Relaxed structures from a DFT study of the reaction BCl3 → BCl2* + Cl* (dissociative adsorption) on bare wurtzite ZnO(10-10)

They can include metastable forms, forms that only their symmetry keeps from distorting, and reference structures, such as a clean host or a free molecule. Many lattices were held, and may come from another functional. Learned potentials proposed many of the starting structures, and made any amorphous part.

A slab (1 B, 3 Cl, 64 O and 64 Zn atoms), relaxed in r2SCAN+rVV10 with the first 64 atoms held:
132
Lattice="12.9027 0 0 0 10.3924 0 0 0 25" pbc="T T F"
O 1.611 1.972 6
O 4.837 1.972 6
O 8.062 1.972 6
O 11.288 1.972 6
O 1.611 7.168 6
O 4.837 7.168 6
O 8.062 7.168 6
O 11.288 7.168 6
Zn 1.607 0.163 6.344
Zn 4.833 0.163 6.344
Zn 8.059 0.163 6.344
Zn 11.284 0.163 6.344
Zn 1.607 5.359 6.344
Zn 4.833 5.359 6.344
Zn 8.059 5.359 6.344
Zn 11.284 5.359 6.344
Zn 3.224 2.578 6.815
Zn 6.45 2.578 6.815
Zn 9.675 2.578 6.815
Zn 12.901 2.578 6.815
Zn 3.224 7.774 6.815
Zn 6.45 7.774 6.815
Zn 9.675 7.774 6.815
Zn 12.901 7.774 6.815
O 3.22 4.541 6.964
O 6.446 4.541 6.964
O 9.671 4.541 6.964
O 12.897 4.541 6.964
O 3.22 9.737 6.964
O 6.446 9.737 6.964
O 9.671 9.737 6.964
O 12.897 9.737 6.964
O 0.003 1.941 8.765
O 3.228 1.941 8.765
O 6.454 1.941 8.765
O 9.68 1.941 8.765
O 0.003 7.137 8.765
O 3.228 7.137 8.765
O 6.454 7.137 8.765
O 9.68 7.137 8.765
Zn -0.001 5.179 8.878
Zn 3.225 5.179 8.878
Zn 6.45 5.179 8.878
Zn 9.676 5.179 8.878
Zn -0.001 10.376 8.878
Zn 3.225 10.376 8.878
Zn 6.45 10.376 8.878
Zn 9.676 10.376 8.878
Zn 1.616 2.556 9.675
Zn 4.841 2.556 9.675
Zn 8.067 2.556 9.675
Zn 11.293 2.556 9.675
Zn 1.616 7.752 9.675
Zn 4.841 7.752 9.675
Zn 8.067 7.752 9.675
Zn 11.293 7.752 9.675
O 1.612 4.53 9.758
O 4.838 4.53 9.758
O 8.064 4.53 9.758
O 11.289 4.53 9.758
O 1.612 9.726 9.758
O 4.838 9.726 9.758
O 8.064 9.726 9.758
O 11.289 9.726 9.758
O 1.634 7.131 11.545
O 11.277 7.133 11.545
O 1.618 1.925 11.562
O 4.847 1.923 11.562
O 8.089 1.932 11.574
O 11.277 1.943 11.557
Zn 1.631 5.16 11.642
Zn 4.832 5.169 11.646
Zn 8.061 5.178 11.635
Zn 11.308 5.164 11.638
O 4.82 7.148 11.594
O 8.09 7.158 11.598
Zn 1.633 10.343 11.64
Zn 8.055 10.347 11.631
Zn 11.283 10.374 11.608
Zn 4.828 10.333 11.655
Zn 6.46 2.58 12.442
Zn 12.898 2.573 12.443
Zn 0.007 7.779 12.416
Zn 3.232 2.575 12.452
Zn 9.695 2.621 12.466
O 0.012 4.521 12.523
O 6.455 4.544 12.548
Zn 9.724 7.731 12.541
Zn 3.188 7.751 12.548
Zn 6.449 7.777 12.468
O 9.697 9.712 12.545
O 12.877 9.753 12.533
O 3.233 4.537 12.572
O 9.678 4.576 12.554
O 3.222 9.719 12.575
O 6.46 9.741 12.57
O 0.003 7.144 14.225
Zn 9.565 0.009 14.346
O 12.868 1.895 14.333
O 3.233 1.891 14.356
O 6.467 1.936 14.363
O 9.719 1.943 14.374
Zn 0.041 5.185 14.449
O 6.466 7.151 14.397
Zn 0.094 10.34 14.399
Zn 3.206 5.175 14.537
Zn 6.449 5.172 14.498
Zn 9.684 5.182 14.494
O 3.144 7.148 14.475
O 9.765 7.192 14.497
Zn 3.204 10.302 14.541
Zn 6.436 10.359 14.523
Zn 1.601 2.691 14.958
Zn 4.829 2.745 14.968
Zn 8.081 2.762 14.975
Zn 4.806 7.91 15.02
Zn 8.085 7.937 15.048
Zn 11.326 2.752 15.155
O 1.601 4.498 15.307
O 4.842 4.559 15.315
O 8.074 4.576 15.311
O 11.314 4.605 15.287
O 1.582 9.723 15.343
O 4.843 9.734 15.345
O 8.086 9.775 15.335
Zn 11.427 7.512 15.429
Zn 1.491 7.824 15.356
O 11.261 9.735 15.491
B 10.989 10.138 16.726
Cl 0.011 7.306 17.172
Cl 11.44 1.412 17.296
Cl 10.117 9.178 17.904

A slab (1 B, 3 Cl, 64 O and 64 Zn atoms), relaxed in r2SCAN+rVV10 with the first 64 atoms held:
132
Lattice="12.9027 0 0 0 10.3924 0 0 0 25" pbc="T T F"
O 1.611 1.972 6
O 4.837 1.972 6
O 8.062 1.972 6
O 11.288 1.972 6
O 1.611 7.168 6
O 4.837 7.168 6
O 8.062 7.168 6
O 11.288 7.168 6
Zn 1.607 0.163 6.344
Zn 4.833 0.163 6.344
Zn 8.059 0.163 6.344
Zn 11.284 0.163 6.344
Zn 1.607 5.359 6.344
Zn 4.833 5.359 6.344
Zn 8.059 5.359 6.344
Zn 11.284 5.359 6.344
Zn 3.224 2.578 6.815
Zn 6.45 2.578 6.815
Zn 9.675 2.578 6.815
Zn 12.901 2.578 6.815
Zn 3.224 7.774 6.815
Zn 6.45 7.774 6.815
Zn 9.675 7.774 6.815
Zn 12.901 7.774 6.815
O 3.22 4.541 6.964
O 6.446 4.541 6.964
O 9.671 4.541 6.964
O 12.897 4.541 6.964
O 3.22 9.737 6.964
O 6.446 9.737 6.964
O 9.671 9.737 6.964
O 12.897 9.737 6.964
O 0.003 1.941 8.765
O 3.228 1.941 8.765
O 6.454 1.941 8.765
O 9.68 1.941 8.765
O 0.003 7.137 8.765
O 3.228 7.137 8.765
O 6.454 7.137 8.765
O 9.68 7.137 8.765
Zn -0.001 5.179 8.878
Zn 3.225 5.179 8.878
Zn 6.45 5.179 8.878
Zn 9.676 5.179 8.878
Zn -0.001 10.376 8.878
Zn 3.225 10.376 8.878
Zn 6.45 10.376 8.878
Zn 9.676 10.376 8.878
Zn 1.616 2.556 9.675
Zn 4.841 2.556 9.675
Zn 8.067 2.556 9.675
Zn 11.293 2.556 9.675
Zn 1.616 7.752 9.675
Zn 4.841 7.752 9.675
Zn 8.067 7.752 9.675
Zn 11.293 7.752 9.675
O 1.612 4.53 9.758
O 4.838 4.53 9.758
O 8.064 4.53 9.758
O 11.289 4.53 9.758
O 1.612 9.726 9.758
O 4.838 9.726 9.758
O 8.064 9.726 9.758
O 11.289 9.726 9.758
O 1.632 1.94 11.555
O 4.808 1.938 11.582
O 8.068 1.938 11.565
O 11.306 1.929 11.559
Zn 1.624 5.159 11.638
Zn 4.839 5.163 11.645
Zn 8.07 5.154 11.646
Zn 11.281 5.164 11.64
O 1.627 7.133 11.56
O 4.818 7.144 11.584
O 8.074 7.132 11.569
O 11.299 7.14 11.564
Zn 11.311 10.347 11.64
Zn 1.626 10.367 11.62
Zn 4.845 10.351 11.639
Zn 8.093 10.354 11.638
Zn 0.025 2.609 12.436
Zn 6.442 2.576 12.443
Zn 9.692 2.578 12.447
Zn 6.452 7.777 12.447
Zn 3.2 2.601 12.51
O 6.452 4.537 12.549
O 0.001 4.562 12.539
Zn 0.02 7.745 12.471
Zn 3.202 7.753 12.517
Zn 9.691 7.771 12.468
O 6.471 9.738 12.526
O 9.68 4.539 12.563
O 3.228 4.561 12.573
O 0.037 9.717 12.555
O 3.215 9.726 12.557
O 9.701 9.733 12.558
O 0.027 1.943 14.297
Zn 3.348 0.026 14.407
Zn 12.865 0.007 14.409
O 6.448 1.945 14.365
O 9.681 1.928 14.359
O 3.172 1.963 14.429
O 0.002 7.126 14.361
O 6.454 7.119 14.359
O 9.699 7.131 14.385
Zn 0.001 5.133 14.491
Zn 3.197 5.132 14.532
Zn 6.452 5.152 14.502
Zn 9.692 5.16 14.523
O 3.158 7.145 14.455
Zn 6.526 10.369 14.47
Zn 9.702 10.355 14.509
Zn 4.827 2.746 15.01
Zn 11.315 2.714 14.986
Zn 8.074 2.757 14.982
Zn 4.83 7.897 15.002
Zn 8.066 7.926 14.994
Zn 11.308 7.937 15.05
O 4.901 9.727 15.204
Zn 1.552 2.663 15.323
O 11.298 4.529 15.329
O 4.836 4.567 15.326
O 8.067 4.568 15.331
Zn 1.552 7.718 15.315
O 8.1 9.741 15.335
O 11.332 9.767 15.315
O 1.592 4.536 15.352
O 1.685 9.8 15.382
B 1.664 9.984 16.775
Cl 0.776 1.244 17.235
Cl 0.633 8.389 17.424
Cl 3.225 9.949 17.691

A slab (1 B, 3 Cl, 64 O and 64 Zn atoms), relaxed in r2SCAN+rVV10 with the first 64 atoms held:
132
Lattice="12.9027 0 0 0 10.3924 0 0 0 25" pbc="T T F"
O 1.611 1.972 6
O 4.837 1.972 6
O 8.062 1.972 6
O 11.288 1.972 6
O 1.611 7.168 6
O 4.837 7.168 6
O 8.062 7.168 6
O 11.288 7.168 6
Zn 1.607 0.163 6.344
Zn 4.833 0.163 6.344
Zn 8.059 0.163 6.344
Zn 11.284 0.163 6.344
Zn 1.607 5.359 6.344
Zn 4.833 5.359 6.344
Zn 8.059 5.359 6.344
Zn 11.284 5.359 6.344
Zn 3.224 2.578 6.815
Zn 6.45 2.578 6.815
Zn 9.676 2.578 6.815
Zn 12.901 2.578 6.815
Zn 3.224 7.774 6.815
Zn 6.45 7.774 6.815
Zn 9.676 7.774 6.815
Zn 12.901 7.774 6.815
O 3.22 4.541 6.964
O 6.446 4.541 6.964
O 9.672 4.541 6.964
O 12.897 4.541 6.964
O 3.22 9.737 6.964
O 6.446 9.737 6.964
O 9.672 9.737 6.964
O 12.897 9.737 6.964
O 0.003 1.941 8.765
O 3.228 1.941 8.765
O 6.454 1.941 8.765
O 9.68 1.941 8.765
O 0.003 7.137 8.765
O 3.228 7.137 8.765
O 6.454 7.137 8.765
O 9.68 7.137 8.765
Zn -0.001 5.179 8.878
Zn 3.225 5.179 8.878
Zn 6.45 5.179 8.878
Zn 9.676 5.179 8.878
Zn -0.001 10.376 8.878
Zn 3.225 10.376 8.878
Zn 6.45 10.376 8.878
Zn 9.676 10.376 8.878
Zn 1.616 2.556 9.675
Zn 4.841 2.556 9.675
Zn 8.067 2.556 9.675
Zn 11.293 2.556 9.675
Zn 1.616 7.752 9.675
Zn 4.841 7.752 9.675
Zn 8.067 7.752 9.675
Zn 11.293 7.752 9.675
O 1.612 4.53 9.758
O 4.838 4.53 9.758
O 8.064 4.53 9.758
O 11.289 4.53 9.758
O 1.612 9.726 9.758
O 4.838 9.726 9.758
O 8.064 9.726 9.758
O 11.289 9.726 9.758
O 1.609 1.93 11.559
O 4.845 1.938 11.566
O 8.104 1.938 11.581
O 11.281 1.94 11.555
Zn 1.632 5.164 11.64
Zn 4.845 5.153 11.646
Zn 8.077 5.162 11.644
Zn 11.289 5.159 11.638
O 1.614 7.14 11.565
O 4.84 7.132 11.568
O 8.095 7.144 11.584
O 11.284 7.133 11.56
Zn 1.604 10.349 11.641
Zn 4.816 10.353 11.639
Zn 8.065 10.351 11.639
Zn 11.284 10.367 11.619
Zn 6.471 2.575 12.445
Zn 12.888 2.608 12.435
Zn 6.461 7.779 12.448
Zn 3.222 2.576 12.452
Zn 9.711 2.6 12.51
O 6.462 4.536 12.548
O 0.008 4.562 12.538
Zn 12.892 7.748 12.467
Zn 3.225 7.771 12.469
Zn 9.709 7.755 12.518
O 6.439 9.739 12.527
O 3.233 4.537 12.562
O 9.685 4.56 12.574
O 3.211 9.733 12.563
O 9.695 9.727 12.558
O 12.876 9.719 12.552
O 12.894 1.944 14.296
Zn 0.053 0.007 14.406
Zn 9.565 0.025 14.41
O 3.233 1.929 14.365
O 6.472 1.944 14.367
O 9.743 1.963 14.429
O 0.004 7.128 14.358
O 3.219 7.129 14.384
O 6.456 7.119 14.359
Zn 0.007 5.135 14.489
Zn 9.718 5.134 14.532
Zn 3.225 5.157 14.52
Zn 6.459 5.151 14.499
O 9.757 7.146 14.455
Zn 3.209 10.356 14.517
Zn 6.391 10.367 14.471
Zn 1.6 2.722 14.991
Zn 4.846 2.75 14.987
Zn 8.091 2.752 15.011
Zn 1.606 7.928 15.043
Zn 4.848 7.93 14.997
Zn 8.083 7.891 15.004
O 8.013 9.722 15.208
Zn 11.367 2.661 15.32
O 1.615 4.538 15.329
O 4.847 4.562 15.33
O 8.077 4.573 15.326
Zn 11.361 7.726 15.316
O 4.815 9.745 15.336
O 1.58 9.757 15.315
O 11.321 4.534 15.352
O 11.231 9.807 15.383
B 11.254 9.995 16.776
Cl 12.157 1.249 17.232
Cl 12.266 8.394 17.432
Cl 9.692 9.983 17.691

A slab (1 B, 3 Cl, 64 O and 64 Zn atoms), relaxed in r2SCAN+rVV10 with the first 64 atoms held:
132
Lattice="12.9027 0 0 0 10.3924 0 0 0 25" pbc="T T F"
O 1.611 1.972 6
O 4.837 1.972 6
O 8.062 1.972 6
O 11.288 1.972 6
O 1.611 7.168 6
O 4.837 7.168 6
O 8.062 7.168 6
O 11.288 7.168 6
Zn 1.607 0.163 6.344
Zn 4.833 0.163 6.344
Zn 8.059 0.163 6.344
Zn 11.284 0.163 6.344
Zn 1.607 5.359 6.344
Zn 4.833 5.359 6.344
Zn 8.059 5.359 6.344
Zn 11.284 5.359 6.344
Zn 3.224 2.578 6.815
Zn 6.45 2.578 6.815
Zn 9.675 2.578 6.815
Zn 12.901 2.578 6.815
Zn 3.224 7.774 6.815
Zn 6.45 7.774 6.815
Zn 9.675 7.774 6.815
Zn 12.901 7.774 6.815
O 3.22 4.541 6.964
O 6.446 4.541 6.964
O 9.671 4.541 6.964
O 12.897 4.541 6.964
O 3.22 9.737 6.964
O 6.446 9.737 6.964
O 9.671 9.737 6.964
O 12.897 9.737 6.964
O 0.003 1.941 8.765
O 3.228 1.941 8.765
O 6.454 1.941 8.765
O 9.68 1.941 8.765
O 0.003 7.137 8.765
O 3.228 7.137 8.765
O 6.454 7.137 8.765
O 9.68 7.137 8.765
Zn -0.001 5.179 8.878
Zn 3.225 5.179 8.878
Zn 6.45 5.179 8.878
Zn 9.676 5.179 8.878
Zn -0.001 10.376 8.878
Zn 3.225 10.376 8.878
Zn 6.45 10.376 8.878
Zn 9.676 10.376 8.878
Zn 1.616 2.556 9.675
Zn 4.841 2.556 9.675
Zn 8.067 2.556 9.675
Zn 11.293 2.556 9.675
Zn 1.616 7.752 9.675
Zn 4.841 7.752 9.675
Zn 8.067 7.752 9.675
Zn 11.293 7.752 9.675
O 1.612 4.53 9.758
O 4.838 4.53 9.758
O 8.064 4.53 9.758
O 11.289 4.53 9.758
O 1.612 9.726 9.758
O 4.838 9.726 9.758
O 8.064 9.726 9.758
O 11.289 9.726 9.758
O 1.614 1.944 11.564
O 4.841 1.934 11.566
O 8.097 1.948 11.584
O 11.285 1.938 11.56
Zn 1.599 5.152 11.64
Zn 4.817 5.16 11.638
Zn 8.066 5.155 11.639
Zn 11.284 5.173 11.619
O 1.605 7.126 11.558
O 4.843 7.136 11.566
O 8.103 7.134 11.581
O 11.278 7.137 11.555
Zn 4.841 10.348 11.646
Zn 1.629 10.36 11.641
Zn 8.074 10.359 11.644
Zn 11.286 10.356 11.637
Zn 6.462 2.582 12.444
Zn 3.217 7.776 12.445
Zn 6.471 7.773 12.442
Zn 12.885 7.807 12.435
Zn 12.893 2.55 12.468
Zn 3.226 2.574 12.465
Zn 9.711 2.564 12.516
O 6.439 4.543 12.525
Zn 9.71 7.796 12.512
O 6.46 9.733 12.547
O 0.005 9.761 12.539
O 3.209 4.537 12.556
O 9.695 4.535 12.558
O 12.873 4.522 12.552
O 3.23 9.736 12.563
O 9.683 9.756 12.573
O 12.891 7.14 14.295
O 0.007 1.934 14.36
O 3.221 1.936 14.382
O 6.454 1.922 14.354
Zn 0.048 5.203 14.404
Zn 9.56 5.222 14.41
O 3.227 7.128 14.357
O 6.471 7.143 14.364
O 9.74 7.16 14.431
O 9.76 1.95 14.453
Zn 3.203 5.164 14.505
Zn 6.391 5.173 14.469
Zn 0.004 10.334 14.49
Zn 6.454 10.347 14.498
Zn 9.717 10.33 14.531
Zn 3.224 10.357 14.524
Zn 1.61 2.737 15.041
Zn 4.85 2.744 14.989
Zn 8.082 2.691 14.998
Zn 1.597 7.923 14.986
Zn 4.84 7.946 14.98
Zn 8.089 7.949 15.014
O 8.01 4.521 15.203
Zn 11.362 2.531 15.316
O 1.577 4.566 15.313
O 4.81 4.557 15.331
Zn 11.366 7.856 15.321
O 1.613 9.737 15.329
O 4.844 9.757 15.331
O 8.074 9.772 15.325
O 11.227 4.612 15.382
O 11.319 9.729 15.351
B 11.248 4.799 16.775
Cl 12.149 6.447 17.231
Cl 12.262 3.2 17.433
Cl 9.684 4.784 17.687

A slab (1 B, 3 Cl, 64 O and 64 Zn atoms), relaxed in r2SCAN+rVV10 with the first 64 atoms held:
132
Lattice="12.9027 0 0 0 10.3924 0 0 0 25" pbc="T T F"
O 1.611 1.972 6
O 4.837 1.972 6
O 8.062 1.972 6
O 11.288 1.972 6
O 1.611 7.168 6
O 4.837 7.168 6
O 8.062 7.168 6
O 11.288 7.168 6
Zn 1.607 0.163 6.344
Zn 4.833 0.163 6.344
Zn 8.059 0.163 6.344
Zn 11.284 0.163 6.344
Zn 1.607 5.359 6.344
Zn 4.833 5.359 6.344
Zn 8.059 5.359 6.344
Zn 11.284 5.359 6.344
Zn 3.224 2.578 6.815
Zn 6.45 2.578 6.815
Zn 9.675 2.578 6.815
Zn 12.901 2.578 6.815
Zn 3.224 7.774 6.815
Zn 6.45 7.774 6.815
Zn 9.675 7.774 6.815
Zn 12.901 7.774 6.815
O 3.22 4.541 6.964
O 6.446 4.541 6.964
O 9.671 4.541 6.964
O 12.897 4.541 6.964
O 3.22 9.737 6.964
O 6.446 9.737 6.964
O 9.671 9.737 6.964
O 12.897 9.737 6.964
O 0.003 1.941 8.765
O 3.228 1.941 8.765
O 6.454 1.941 8.765
O 9.68 1.941 8.765
O 0.003 7.137 8.765
O 3.228 7.137 8.765
O 6.454 7.137 8.765
O 9.68 7.137 8.765
Zn -0.001 5.179 8.878
Zn 3.225 5.179 8.878
Zn 6.45 5.179 8.878
Zn 9.676 5.179 8.878
Zn -0.001 10.376 8.878
Zn 3.225 10.376 8.878
Zn 6.45 10.376 8.878
Zn 9.676 10.376 8.878
Zn 1.616 2.556 9.675
Zn 4.841 2.556 9.675
Zn 8.067 2.556 9.675
Zn 11.293 2.556 9.675
Zn 1.616 7.752 9.675
Zn 4.841 7.752 9.675
Zn 8.067 7.752 9.675
Zn 11.293 7.752 9.675
O 1.612 4.53 9.758
O 4.838 4.53 9.758
O 8.064 4.53 9.758
O 11.289 4.53 9.758
O 1.612 9.726 9.758
O 4.838 9.726 9.758
O 8.064 9.726 9.758
O 11.289 9.726 9.758
O 8.05 7.13 11.544
O 11.311 7.132 11.544
O 1.601 1.932 11.574
O 4.842 1.922 11.562
O 8.069 1.924 11.561
O 11.314 1.943 11.556
Zn 1.63 5.179 11.636
Zn 4.854 5.169 11.646
Zn 8.053 5.159 11.641
Zn 11.28 5.165 11.637
O 4.863 7.148 11.595
O 1.597 7.159 11.599
Zn 1.633 10.346 11.631
Zn 8.049 10.342 11.64
Zn 11.305 10.374 11.607
Zn 4.855 10.332 11.656
Zn 3.231 2.578 12.444
Zn 9.693 2.57 12.443
Zn 9.678 7.779 12.412
Zn 6.457 2.573 12.452
Zn 12.897 2.625 12.459
O 9.673 4.518 12.519
Zn 12.864 7.73 12.54
Zn 3.236 7.778 12.473
Zn 6.496 7.75 12.548
O 12.892 9.711 12.541
O 9.71 9.753 12.529
O 3.232 4.542 12.553
O 6.451 4.536 12.573
O 0.009 4.579 12.552
O 3.225 9.742 12.576
O 6.461 9.718 12.575
O 9.683 7.143 14.22
Zn 0.13 0.014 14.338
O 9.723 1.893 14.335
O 3.223 1.936 14.365
O 6.457 1.89 14.356
O 12.875 1.947 14.368
Zn 9.646 5.184 14.442
O 3.218 7.151 14.402
Zn 9.591 10.337 14.397
Zn 0.002 5.181 14.493
Zn 3.237 5.173 14.502
Zn 6.479 5.175 14.538
O 6.54 7.148 14.474
O 12.822 7.19 14.495
Zn 6.482 10.301 14.541
Zn 3.253 10.358 14.532
Zn 4.862 2.747 14.968
Zn 8.088 2.693 14.957
Zn 1.609 2.765 14.972
Zn 4.879 7.909 15.023
Zn 1.597 7.936 15.051
Zn 11.265 2.751 15.154
O 8.086 4.5 15.304
O 1.612 4.578 15.316
O 4.845 4.559 15.32
O 11.274 4.604 15.285
O 8.105 9.718 15.341
O 1.599 9.775 15.335
Zn 11.16 7.511 15.428
Zn 8.196 7.82 15.352
O 4.846 9.733 15.351
O 11.331 9.729 15.484
B 11.617 10.126 16.717
Cl 9.673 7.299 17.169
Cl 11.186 1.402 17.295
Cl 12.49 9.153 17.885

A slab (1 B, 3 Cl, 64 O and 64 Zn atoms), relaxed in r2SCAN+rVV10 with the first 64 atoms held:
132
Lattice="12.9027 0 0 0 10.3924 0 0 0 25" pbc="T T F"
O 1.611 1.972 6
O 4.837 1.972 6
O 8.062 1.972 6
O 11.288 1.972 6
O 1.611 7.168 6
O 4.837 7.168 6
O 8.062 7.168 6
O 11.288 7.168 6
Zn 1.607 0.163 6.344
Zn 4.833 0.163 6.344
Zn 8.059 0.163 6.344
Zn 11.284 0.163 6.344
Zn 1.607 5.359 6.344
Zn 4.833 5.359 6.344
Zn 8.059 5.359 6.344
Zn 11.284 5.359 6.344
Zn 3.224 2.578 6.815
Zn 6.45 2.578 6.815
Zn 9.675 2.578 6.815
Zn 12.901 2.578 6.815
Zn 3.224 7.774 6.815
Zn 6.45 7.774 6.815
Zn 9.675 7.774 6.815
Zn 12.901 7.774 6.815
O 3.22 4.541 6.964
O 6.446 4.541 6.964
O 9.671 4.541 6.964
O 12.897 4.541 6.964
O 3.22 9.737 6.964
O 6.446 9.737 6.964
O 9.671 9.737 6.964
O 12.897 9.737 6.964
O 0.003 1.941 8.765
O 3.228 1.941 8.765
O 6.454 1.941 8.765
O 9.68 1.941 8.765
O 0.003 7.137 8.765
O 3.228 7.137 8.765
O 6.454 7.137 8.765
O 9.68 7.137 8.765
Zn -0.001 5.179 8.878
Zn 3.225 5.179 8.878
Zn 6.45 5.179 8.878
Zn 9.676 5.179 8.878
Zn -0.001 10.376 8.878
Zn 3.225 10.376 8.878
Zn 6.45 10.376 8.878
Zn 9.676 10.376 8.878
Zn 1.616 2.556 9.675
Zn 4.841 2.556 9.675
Zn 8.067 2.556 9.675
Zn 11.293 2.556 9.675
Zn 1.616 7.752 9.675
Zn 4.841 7.752 9.675
Zn 8.067 7.752 9.675
Zn 11.293 7.752 9.675
O 1.612 4.53 9.758
O 4.838 4.53 9.758
O 8.064 4.53 9.758
O 11.289 4.53 9.758
O 1.612 9.726 9.758
O 4.838 9.726 9.758
O 8.064 9.726 9.758
O 11.289 9.726 9.758
O 1.634 1.912 11.544
O 11.269 1.926 11.538
O 8.082 1.942 11.596
O 4.811 1.953 11.595
Zn 1.657 5.18 11.617
Zn 8.037 5.183 11.62
Zn 11.276 5.181 11.614
O 4.844 7.126 11.567
O 1.609 7.155 11.569
O 8.095 7.162 11.584
O 11.277 7.151 11.566
Zn 1.62 10.337 11.646
Zn 8.056 10.356 11.638
Zn 11.303 10.36 11.622
Zn 4.84 5.141 11.651
Zn 4.821 10.367 11.651
Zn 0.005 2.566 12.404
O 0.007 4.53 12.428
Zn 3.177 2.566 12.549
Zn 6.445 2.584 12.463
Zn 9.716 2.57 12.506
O 9.661 4.53 12.489
Zn 3.229 7.771 12.466
Zn 6.456 7.775 12.453
Zn 9.712 7.792 12.528
Zn 12.88 7.771 12.487
O 3.232 4.534 12.562
O 6.461 4.549 12.574
O 3.222 9.736 12.591
O 6.447 9.741 12.56
O 12.886 9.734 12.575
O 9.694 9.769 12.584
O 12.831 1.98 14.242
Zn 0.164 5.041 14.307
O 0.041 7.065 14.33
Zn 0.053 0.059 14.432
Zn 9.629 0.111 14.411
O 6.435 1.937 14.387
Zn 9.542 5.077 14.37
O 3.227 7.119 14.376
O 6.472 7.145 14.38
O 9.675 7.107 14.402
O 3.122 1.944 14.473
O 9.792 2.064 14.485
Zn 3.233 5.133 14.525
Zn 6.445 5.168 14.533
Zn 6.432 10.359 14.511
Zn 3.193 10.369 14.551
Zn 4.782 2.722 15.013
Zn 8.057 2.704 15.038
Zn 1.596 7.924 14.996
Zn 4.835 7.942 14.986
Zn 8.091 7.976 14.987
O 11.301 4.801 15.199
O 1.64 4.508 15.312
O 4.85 4.541 15.345
O 1.554 9.738 15.346
O 4.826 9.756 15.34
O 8.099 9.801 15.3
Zn 1.472 2.621 15.37
Zn 11.427 2.842 15.368
O 8.044 4.529 15.373
Zn 11.335 6.826 15.358
O 11.253 9.824 15.443
B 11.024 9.589 16.703
Cl 12.834 2.301 17.164
Cl 11.571 7.945 17.41
Cl 10.151 0.169 17.859

A slab (1 B, 3 Cl, 64 O and 64 Zn atoms), relaxed in r2SCAN+rVV10 with the first 64 atoms held:
132
Lattice="12.9027 0 0 0 10.3924 0 0 0 25" pbc="T T F"
O 1.611 1.972 6
O 4.837 1.972 6
O 8.062 1.972 6
O 11.288 1.972 6
O 1.611 7.168 6
O 4.837 7.168 6
O 8.062 7.168 6
O 11.288 7.168 6
Zn 1.607 0.163 6.344
Zn 4.833 0.163 6.344
Zn 8.059 0.163 6.344
Zn 11.284 0.163 6.344
Zn 1.607 5.359 6.344
Zn 4.833 5.359 6.344
Zn 8.059 5.359 6.344
Zn 11.284 5.359 6.344
Zn 3.224 2.578 6.815
Zn 6.45 2.578 6.815
Zn 9.676 2.578 6.815
Zn 12.901 2.578 6.815
Zn 3.224 7.774 6.815
Zn 6.45 7.774 6.815
Zn 9.676 7.774 6.815
Zn 12.901 7.774 6.815
O 3.22 4.541 6.964
O 6.446 4.541 6.964
O 9.672 4.541 6.964
O 12.897 4.541 6.964
O 3.22 9.737 6.964
O 6.446 9.737 6.964
O 9.672 9.737 6.964
O 12.897 9.737 6.964
O 0.003 1.941 8.765
O 3.228 1.941 8.765
O 6.454 1.941 8.765
O 9.68 1.941 8.765
O 0.003 7.137 8.765
O 3.228 7.137 8.765
O 6.454 7.137 8.765
O 9.68 7.137 8.765
Zn -0.001 5.179 8.878
Zn 3.225 5.179 8.878
Zn 6.45 5.179 8.878
Zn 9.676 5.179 8.878
Zn -0.001 10.376 8.878
Zn 3.225 10.376 8.878
Zn 6.45 10.376 8.878
Zn 9.676 10.376 8.878
Zn 1.616 2.556 9.675
Zn 4.841 2.556 9.675
Zn 8.067 2.556 9.675
Zn 11.293 2.556 9.675
Zn 1.616 7.752 9.675
Zn 4.841 7.752 9.675
Zn 8.067 7.752 9.675
Zn 11.293 7.752 9.675
O 1.612 4.53 9.758
O 4.838 4.53 9.758
O 8.064 4.53 9.758
O 11.289 4.53 9.758
O 1.612 9.726 9.758
O 4.838 9.726 9.758
O 8.064 9.726 9.758
O 11.289 9.726 9.758
O 1.634 7.129 11.545
O 11.277 7.133 11.544
O 1.618 1.924 11.562
O 4.844 1.923 11.563
O 8.085 1.933 11.574
O 11.276 1.943 11.557
Zn 1.63 5.158 11.642
Zn 4.83 5.169 11.647
Zn 8.052 5.179 11.635
Zn 11.307 5.165 11.638
O 4.822 7.148 11.595
O 8.087 7.159 11.598
Zn 1.633 10.342 11.641
Zn 8.05 10.347 11.631
Zn 11.282 10.373 11.607
Zn 4.827 10.332 11.656
Zn 6.456 2.578 12.445
Zn 12.897 2.567 12.446
Zn 0.007 7.78 12.414
Zn 3.231 2.573 12.456
Zn 9.693 2.625 12.46
O 0.01 4.516 12.519
Zn 3.189 7.749 12.549
Zn 9.722 7.73 12.538
Zn 6.449 7.778 12.474
O 9.694 9.711 12.54
O 12.876 9.753 12.533
O 3.232 4.536 12.573
O 6.451 4.543 12.554
O 9.674 4.579 12.551
O 3.221 9.717 12.575
O 6.458 9.742 12.574
O 0.001 7.143 14.221
Zn 9.559 0.013 14.337
O 12.864 1.893 14.339
O 3.229 1.888 14.359
O 6.463 1.936 14.367
O 9.715 1.946 14.366
Zn 0.036 5.183 14.441
O 6.469 7.15 14.404
Zn 0.091 10.337 14.402
Zn 3.204 5.174 14.538
Zn 6.448 5.172 14.505
Zn 9.679 5.182 14.491
O 3.144 7.147 14.475
O 9.763 7.191 14.493
Zn 3.202 10.298 14.542
Zn 6.431 10.359 14.53
Zn 1.597 2.692 14.959
Zn 4.824 2.745 14.97
Zn 8.078 2.762 14.973
Zn 4.806 7.905 15.022
Zn 8.088 7.941 15.051
Zn 11.321 2.752 15.156
O 1.596 4.499 15.302
O 4.838 4.557 15.319
O 8.073 4.574 15.317
O 11.31 4.604 15.284
O 1.58 9.717 15.342
O 4.839 9.729 15.348
O 8.085 9.78 15.334
Zn 11.426 7.511 15.426
Zn 1.489 7.819 15.354
O 11.254 9.727 15.487
B 10.963 10.123 16.72
Cl 0.011 7.298 17.169
Cl 11.384 1.401 17.299
Cl 10.092 9.146 17.887
